DFT results

With r2SCAN+rVV10, we obtain for the Bi_3 cluster on H-terminated 4H-SiC(0001) (one H per top-layer Si atom) (lowest flat-lying form) a shortest Bi-Bi internuclear distance in the cluster of 2.86 Å, a distance to the nearest surface H atom of 3.17 Å, a Q_Bader of the cluster of 0.07 e, a net Hirshfeld spin moment of the cluster of 1.0 μB and a cluster–substrate binding energy excluding the relaxation of the detached cluster (positive = bound) of 0.42 eV.
With r2SCAN+rVV10, we obtain for Bi_6 on bare Ge(100)-p(2×2) with tilted (buckled) dimers (lowest flat-lying form) a shortest Bi-Bi internuclear distance in the cluster of 3.01 Å, a distance to the nearest surface Ge atom of 2.73 Å, a Q_Bader of the cluster of 0.44 e, a net Hirshfeld spin moment of the cluster of 0.0 μB and a cluster–substrate binding energy excluding the relaxation of the detached cluster (positive = bound) of 9.87 eV.
Calculations on a 4-atom Bi cluster on bare ZrN(100) (lowest flat-lying form) with r2SCAN+rVV10 yield a shortest Bi-Bi internuclear distance in the cluster of 3.01 Å, a distance to the nearest surface Zr atom of 3.18 Å, a Q_Bader of the cluster of -1.60 e, a net Hirshfeld spin moment of the cluster of 0.0 μB and a cluster–substrate binding energy excluding the relaxation of the detached cluster (positive = bound) of 5.85 eV.
With r2SCAN+rVV10, we obtain for a 5-atom Bi cluster on the bare GaAs(110) surface (lowest heaped or upright form) a shortest Bi-Bi internuclear distance in the cluster of 2.98 Å, a distance to the nearest surface As atom of 2.68 Å, a Q_Bader of the cluster of 0.40 e, a net Hirshfeld spin moment of the cluster of 0.7 μB and a cluster–substrate binding energy excluding the relaxation of the detached cluster (positive = bound) of 5.36 eV.